CsRbLi4Sb2 in Pmm2, No. 25 was studied in r2SCAN+rVV10, where its electron density of states mass equals 0.29 m_e, its effective density of conduction states at 300 K equals 4e+18 per cm³, its distance to the next conduction band equals 0.63 eV, its hole mass equals 0.48 m_e, its hole density of states mass equals 1.1 m_e and its effective density of valence states at 300 K equals 2.9e+19 per cm³. Within r2SCAN+rVV10, C20H16Br2CuN8S2 in P-1, No. 2 is found to have an electron density of states mass of 7.0 m_e, an effective density of conduction states at 300 K of 4.6e+20 per cm³, a distance to the next conduction band of its spin of 1.52 eV, a distance to the conduction bottom of the other spin of 1.62 eV, a hole mass of 24 m_e and a hole density of states mass of 8.3 m_e. C10H8Br2CdCl2N2 in P21/c, No. 14 was studied in r2SCAN+rVV10, where its electron density of states mass equals 5.7 m_e, its effective density of conduction states at 300 K equals 3.4e+20 per cm³, its distance to the next conduction band equals 0.00 eV, its hole mass equals 4.0 m_e, its hole density of states mass equals 7.0 m_e and its effective density of valence states at 300 K equals 4.6e+20 per cm³. MgMnF4 in C2/c, No. 15 was studied in r2SCAN+U, where its electron density of states mass equals 0.56 m_e, its effective density of conduction states at 300 K equals 1e+19 per cm³, its distance to the next conduction band of its spin equals 1.03 eV, its hole mass equals 15 m_e, its hole density of states mass equals 15 m_e and its effective density of valence states at 300 K equals 1.4e+21 per cm³. C22H34Co2N2O20 in P-1, No. 2 was studied in r2SCAN+rVV10, where its electron density of states mass equals 11 m_e, its effective density of conduction states at 300 K equals 9.8e+20 per cm³, its distance to the next conduction band of its spin equals 0.10 eV, its distance to the conduction bottom of the other spin equals 0.16 eV, its hole density of states mass equals 12 m_e and its effective density of valence states at 300 K equals 1e+21 per cm³. Within r2SCAN+U, AgNi2RuO6 in R3, No. 146 is found to have an electron density of states mass of 3.7 m_e, an effective density of conduction states at 300 K of 1.8e+20 per cm³, a distance to the next conduction band of its spin of 0.23 eV, a distance to the conduction bottom of the other spin of 0.53 eV, a hole mass of 1.7 m_e and a hole density of states mass of 3.8 m_e. Within r2SCAN+rVV10, AgScTe2 in P-421m is found to have an electron density of states mass of 2.3 m_e, an effective density of conduction states at 300 K of 8.7e+19 per cm³, a distance to the next conduction band of 0.00 eV, a hole mass of 0.38 m_e, a hole density of states mass of 0.37 m_e and an effective density of valence states at 300 K of 5.6e+18 per cm³. Within r²SCAN, Rb2CaCeO4 in P2/m is found to have an electron density of states mass of 22 m_e, an effective density of conduction states at 300 K of 2.5e+21 per cm³, a distance to the next conduction band of 0.12 eV, a hole mass of 2.1 m_e, a hole density of states mass of 2.7 m_e and an effective density of valence states at 300 K of 1.1e+20 per cm³. Within r2SCAN+rVV10, Cs2NaRhBr6 in P-3m1 is found to have an electron density of states mass of 4.4 m_e, an effective density of conduction states at 300 K of 2.3e+20 per cm³, a distance to the next conduction band of 0.34 eV, a hole mass of 5.1 m_e, a hole density of states mass of 8.1 m_e and an effective density of valence states at 300 K of 5.8e+20 per cm³. Within r2SCAN+U, NiMnV2O7 in C2, No. 5 is found to have an electron density of states mass of 5.5 m_e, an effective density of conduction states at 300 K of 3.2e+20 per cm³, a distance to the next conduction band of its spin of 0.04 eV, a hole mass of 12 m_e, a hole density of states mass of 11 m_e and an effective density of valence states at 300 K of 9.2e+20 per cm³. BaSbO2F in Cmcm, No. 63 was studied in r²SCAN, where its electron density of states mass equals 2.3 m_e, its effective density of conduction states at 300 K equals 9e+19 per cm³, its distance to the next conduction band equals 1.10 eV, its hole mass equals 4.7 m_e, its hole density of states mass equals 8.0 m_e and its effective density of valence states at 300 K equals 5.6e+20 per cm³. Within r2SCAN+U, CaCrF6 in R-3, No. 148 is found to have an electron density of states mass of 4.6 m_e, an effective density of conduction states at 300 K of 2.4e+20 per cm³, a distance to the next conduction band of its spin of 2.86 eV, a distance to the conduction bottom of the other spin of 1.54 eV, a hole mass of 15 m_e and a hole density of states mass of 18 m_e.